Computed values

| crystal | system | theory | remark | result |
|---|---|---|---|---|
| layered hexagonal GaN (layers constrained to be planar) doped with 12.5% Mg on the cation sublattice and charge-compensated by 4.17% vacancies on the N sublattice | fully relaxed, single Ga$_{42}$Mg$_{6}$N$_{46}$ SQS | r2SCAN+rVV10 | - | Ga effective coordination number 3.8; mean bond length at Ga sites 1.960 Å; Mg effective coordination number 3.7; mean bond length at Mg sites 2.049 Å; N effective coordination number 3.9; mean bond length at N sites 1.968 Å |
| α-cristobalite SiO2(101) with 4.9 single silanols per nm² | reaction O-H* + Sn(NMe2)4 → O-Sn(NMe2)3* + HNMe2 (first ligand exchange), 1.63 nm² cell | r2SCAN+rVV10 | - | ΔZPE_ads before reaction 0.00 eV; ZPE(separated products) − ZPE(separated reactants) 0.01 eV |
| gas-phase reaction AlFI2 → AlI2 + F | - | RPBE//PBE0-D3(BJ) | not checked against measurements | reaction enthalpy at 298 K 587.4 kJ mol⁻¹ |
| initially bare Mo(110), after adsorbing 10.7 Br per nm² | removal of one surface atom as MoBr(g), 0.84 nm² cell | RPBE//r2SCAN+rVV10 | not checked against measurements; an upper bound | ΔE$_{removal}$ at the most favorable site found, with any ligands drawn from the surface 4.26 eV |
| amorphous In-Ga-Zn oxide (In:Ga:Zn = 2:2:1) | 28 Ga atoms, defect-free, quenched sample 3 | r2SCAN | not checked against measurements; a learned potential made the glass | σ of the initial-state Ga 1s CLS over atoms 0.18 eV; minimum minus mean Ga 1s binding energy in the initial-state approximation -0.24 eV; max. initial-state Ga 1s BE shift (vs. the mean of these Ga atoms) 0.49 eV |
| a-In–Ga–Zn–O with cation ratio In:Ga:Zn = 4:1:1 | O atom (bonded to 3 In at 2.00 to 2.19 Å), pristine, quenched model 3 | r2SCAN with semicore states | such values missed their lab check; a learned potential made the glass | ¹⁷O NMR quadrupolar coupling parameter C_Q 4.70 MHz |
| otherwise clean Si(001)-2×1, with one Ge atom in the nearest like top site that isn't bonded to the site | reaction PH2* → PH* + H* (decomposition of an adsorbed fragment; the group's H moves to a surface Si atom that is two bonds from its site, and its P atom bonds to a surface Ge atom that is two bonds from its site) at the two atoms of one dimer (Si-PH2 and Si-H), 2.36 nm² cell | rev-vdW-DF2//r2SCAN+rVV10 | not checked against measurements; a bare dimer is flat rather than buckled in some state | E$_{rxn}$ to the product, at the best site located -0.54 eV |
| reaction ReOF$_{3}$(g) → ReOF$_{2}$(g) + F(g) | - | PBE0-D3(BJ)//ωB97X-D3(BJ) | not checked against measurements | bond strength (BDE, 0 K) 4.11 eV |
| α-Al$_{2}$O$_{3}$ | oxygen vacancy neighboring a chlorine atom occupying an oxygen lattice site, charge 0, spin 1/2, about C1 symmetry, nucleus: Al with 5 O at 1.86 to 2.05 Å, 2.43 Å from the atom with the most spin | HSE06 | the isotropic part lacks core polarization | principal ²⁷Al hyperfine coupling of smallest magnitude 516 MHz; intermediate-magnitude principal value of the ²⁷Al hyperfine tensor 517 MHz; ²⁷Al principal hyperfine constant A$_{ii}$ (largest in magnitude) 584 MHz |
| gas-phase reaction AlF2I → AlF2 + I | - | a collision-limit estimate on PBE0-D3(BJ) with Lindemann falloff | not checked against measurements | upper bound on the rate constant as log10(k/s⁻¹), 300 °C, 100 Pa N$_{2}$ -16.8 |
| gas-phase reaction SiCl(CH3)3 + Si(NH2)4 → Si(CH3)3(NHSi(NH2)3) + HCl | second reactant: a molecular model of an amino group; surface modeled: silicon nitride | PBE0-D3(BJ)//ωB97X-D3(BJ) | not checked against measurements | singlet TS enthalpy at 298 K with respect to the isolated reactants (step 1 of 2) 69.7 kJ mol⁻¹ |
| gas-phase reaction PH2(iBu) → PH3 + Me2C=CH2 | - | ωB97M(2)//PBE0-D3(BJ) | not checked against measurements | ΔH‡ (298 K), one step 294.5 kJ mol⁻¹ |